DFT results

Calculations on Zn$_2$InOF$_5$ (space group P2$_1$) with r2SCAN+rVV10 yield a mass density of 5.34 g/cm^3, an E$_{hull}$ (compound itself excluded from the hull) of 80 meV atom⁻¹ and a cohesive energy of 3.93 eV/atom.
Calculations on SrCa$_2$Co$_3$N$_3$ (space group Cmmm) with r2SCAN meta-GGA yield a mass density of 4.51 g/cm^3, an E$_{hull}$ (compound itself excluded from the hull) of 29 meV atom⁻¹ and a cohesive energy of 4.48 eV/atom.
With r2SCAN meta-GGA, we obtain for Ho3Mn2Ni7 (space group R-3m) a mass density of 9.61 g/cm^3, an E$_{hull}$ (compound itself excluded from the hull) of 1 meV atom⁻¹ and a DOS(E$_F$) of 0.54 per eV per atom.
Calculations on Mg$_{36}$Bi$_{12}$N$_{11}$ (space group P4/mmm) with r2SCAN meta-GGA yield a mass density of 5.69 g/cm^3, an E$_{hull}$ (compound itself excluded from the hull) of 16 meV atom⁻¹, a cohesive energy of 2.99 eV/atom and a DOS(E$_F$) of 0.11 per eV per atom.
Calculations on Ag2Te2O7 (space group Imma) with r2SCAN meta-GGA yield a mass density of 6.84 g/cm^3, an E$_{hull}$ (compound itself excluded from the hull) of -1 meV atom⁻¹ and a cohesive energy of 3.51 eV/atom.
With DFT (PBEsol), we obtain for CoNiBe2 (space group Fm-3m) a mass density of 6.64 g/cm^3, an E$_{hull}$ (compound itself excluded from the hull) of -3 meV atom⁻¹ and a DOS(E$_F$) of 0.36 per eV per atom.
With r2SCAN meta-GGA, we obtain for YGe$_4$ (space group Cmmm) a mass density of 6.18 g/cm^3, an E$_{hull}$ (compound itself excluded from the hull) of 162 meV atom⁻¹, a cohesive energy of 4.18 eV/atom and a DOS(E$_F$) of 0.36 per eV per atom.
With r2SCAN meta-GGA, we obtain for TiTa$_2$N$_3$ (space group P6$_3$/mmc) a mass density of 12.12 g/cm^3, an E$_{hull}$ (compound itself excluded from the hull) of 54 meV atom⁻¹, a cohesive energy of 7.33 eV/atom and a DOS(E$_F$) of 0.27 per eV per atom.
Calculations on BaRu$_2$Sb$_2$ (space group I4/mmm) with r2SCAN meta-GGA yield a mass density of 7.86 g/cm^3, an E$_{hull}$ (compound itself excluded from the hull) of 50 meV atom⁻¹, a cohesive energy of 4.47 eV/atom and a DOS(E$_F$) of 0.32 per eV per atom.
With HSE06 hybrid DFT, we obtain for AgZn4Pd2AuO8 (space group Pmmm) a mass density of 7.34 g/cm^3 and an E$_{hull}$ (compound itself excluded from the hull) of 41 meV atom⁻¹.
Calculations on CsPrMgCd$_2$S$_5$ (space group P3m1) with r2SCAN meta-GGA yield a mass density of 4.15 g/cm^3 and an E$_{hull}$ (compound itself excluded from the hull) of 26 meV atom⁻¹.
Calculations on LiTl$_2$MoF$_6$ (space group Fm$\bar{3}$m) with r2SCAN+U yield a mass density of 7.11 g/cm^3 and an E$_{hull}$ (compound itself excluded from the hull) of -14 meV atom⁻¹.
With r2SCAN+rVV10, we obtain for ordered PaSb$_{0.5}$As$_{0.5}$ (space group R$\bar{3}$m) a mass density of 10.40 g/cm^3, an E$_{hull}$ (compound itself excluded from the hull) of 49 meV atom⁻¹, a cohesive energy of 5.75 eV/atom and a DOS(E$_F$) of 1.13 per eV per atom.
In experiments on Y2W3O12 (Pbcn), the density is 4.4 g/cm³. With r2SCAN meta-GGA, we obtain for Y$_2$W$_3$O$_{12}$ (space group P2$_1$/c) a mass density of 5.37 g/cm^3, an E$_{hull}$ (compound itself excluded from the hull) of 52 meV atom⁻¹ and a cohesive energy of 6.71 eV/atom.
With r2SCAN meta-GGA, we obtain for LaAlN2 (space group Pna21) a mass density of 5.35 g/cm^3, an E$_{hull}$ (compound itself excluded from the hull) of 125 meV atom⁻¹ and a cohesive energy of 5.75 eV/atom.
As measured, Ca2Al2SnSi6O18(OH)2·2H2O (P21/c) has a density of 2.93 g/cm³ (eakerite, calculated from X-ray cell). With r2SCAN meta-GGA, we obtain for eakerite (Ca$_2$Al$_2$SnSi$_6$O$_{18}$(OH)$_2$·2H$_2$O) a mass density of 2.89 g/cm^3, an E$_{hull}$ (compound itself excluded from the hull) of -5 meV atom⁻¹ and a cohesive energy of 5.65 eV/atom.